Simulation summary

Hf₂Zr₂Se₄STe₃ in No. 6 by rVV10 → volume 27.9 A^3/atom